First-principles data

In2TaAlB8 in P6/mmm, no. 191 by AM05 => electronic density of states near the Fermi level (within about 0.4 eV) 0.271 states/eV per atom
Ge9C5 in R3m by DFT-r2SCAN => electronic density of states near the Fermi level (within about 0.4 eV) 0.173 states/eV per atom
Cu2Au2Ag in C2/c, no. 15 by DFT-r2SCAN => electronic density of states near the Fermi level (within about 0.4 eV) 0.260 states/eV per atom, frequency of the highest optical mode at Γ in the computed cell 203.8 cm^-1, mixing energy relative to Au4Ag and Cu4Ag in the Immm structure -23.02 meV per atom
Nb6As5P in P-62m, on the lattice of Mo6As5P by MS0 => electronic density of states near the Fermi level (within about 0.4 eV) 0.261 states/eV per atom
SrCaY4Ag4Au2 in Imm2, no. 44 by DFT-HSE06 => electronic density of states near the Fermi level (within about 0.4 eV) 0.561 states/eV per atom
Nb3Cu2AuZn6 in Cmmm, no. 65 by DFT-PBEsol => electronic density of states near the Fermi level (within about 0.4 eV) 0.396 states/eV per atom, Hill shear modulus 60.26 GPa, Young's modulus E in the Hill approximation 159.5 GPa, frequency of the highest optical mode at Γ in the computed cell 244.8 cm^-1, mixing energy relative to NbCuZn2 and NbAuZn2 in the P4/mmm structure -1.120 meV per atom, VRH Poisson's ratio 0.323
Ca2AgAuP2 in C2/m, no. 12 by optB88-vdW => electronic density of states near the Fermi level (within about 0.4 eV) 0.166 states/eV per atom
Ti2CuAg3 in P-6m2, no. 187 by DFT-HSE06 => electronic density of states near the Fermi level (within about 0.4 eV) 0.610 states/eV per atom, Hill shear modulus 40.27 GPa, Young's modulus E in the Hill approximation 108.4 GPa, frequency of the highest optical mode at Γ in the computed cell 229.9 cm^-1, mixing energy relative to TiCu2 and TiAg2 in the P6/mmm structure 28.86 meV per atom, VRH Poisson's ratio 0.346
ordered Hf0.5Zr0.5V5 in C2/m, no. 12, -1.6% (001) biaxial strain by DFT (LDA) => electronic density of states near the Fermi level (within about 0.4 eV) 1.642 states/eV per atom
Au3Ga3SSe5 in Cm, no. 8, using the In3Ga3SSe5 cell parameters by PBEsol+D3 => electronic density of states near the Fermi level (within about 0.4 eV) 0.315 states/eV per atom
W2Ti2Te5Se3 in Pm by optB88-vdW => electronic density of states near the Fermi level (within about 0.4 eV) 0.433 states/eV per atom
In6Bi2SbTe2Se in Cm, no. 8 by DFT (LDA) => electronic density of states near the Fermi level (within about 0.4 eV) 0.418 states/eV per atom
GeSi5C5Sn in P3m1, no. 156, at 20 GPa by BLYP => electronic density of states near the Fermi level (within about 0.4 eV) 0.119 states/eV per atom
Sb5AlN3P3 in P3m1, no. 156, using the In5AlN3P3 cell parameters by DFT-PBEsol => electronic density of states near the Fermi level (within about 0.4 eV) 0.342 states/eV per atom
Co2NiSi3P6 in C2, no. 5, (010) biaxial strain, ε_∥ = +2.4%, ε_⊥ = 0 by DFT-r2SCAN => electronic density of states near the Fermi level (within about 0.4 eV) 0.493 states/eV per atom, ΔE vs. the undeformed cell 15.65 meV per atom, average in-plane normal stress (+ tensile, − compressive) 5.992 GPa
Sr5CaAg4Hg2 in C2/m, no. 12 by DFT (LDA) => electronic density of states near the Fermi level (within about 0.4 eV) 0.675 states/eV per atom
ZrCuAl in Imma, no. 74 by DFT-r2SCAN (remark: doubtful) => electronic density of states near the Fermi level (within about 0.4 eV) 0.553 states/eV per atom
W2Nb4C5Si in P3m1, no. 156 by DFT-PBEsol => electronic density of states near the Fermi level (within about 0.4 eV) 0.532 states/eV per atom, Hill shear modulus 141.3 GPa, Young's modulus E in the Hill approximation 364.2 GPa, second-order elastic constant C11 467.8 GPa, second-order elastic constant C12 201.6 GPa, second-order elastic constant C13 158.1 GPa
Fe8Co2GaSn in I4/mmm by r2SCAN+rVV10 => electronic density of states near the Fermi level (within about 0.4 eV) 0.621 states/eV per atom, spin polarisation in the vicinity of the Fermi level -50.58 %, maximum atom-resolved spin moment 2.942 μ_B
YWO4 in C2/c, no. 15 by DFT-r2SCAN => electronic density of states near the Fermi level (within about 0.4 eV) 0.436 states/eV per atom
Pb3GeO8 in P-4m2 by DFT (LDA) => electronic density of states near the Fermi level (within about 0.4 eV) 0.114 states/eV per atom
MgY2Ni in Cmmm by DFT-PBEsol => electronic density of states near the Fermi level (within about 0.4 eV) 0.792 states/eV per atom, frequency of the highest optical mode at Γ in the computed cell 217.5 cm^-1
W4V2CN5 in P3m1, no. 156 by DFT-HSE06 => electronic density of states near the Fermi level (within about 0.4 eV) 0.448 states/eV per atom
ZrTi2CuCd2 in I4/mmm, no. 139 by AM05 => electronic density of states near the Fermi level (within about 0.4 eV) 1.194 states/eV per atom, spin polarisation in the vicinity of the Fermi level -2.96 %, maximum atom-resolved spin moment 0.579 μ_B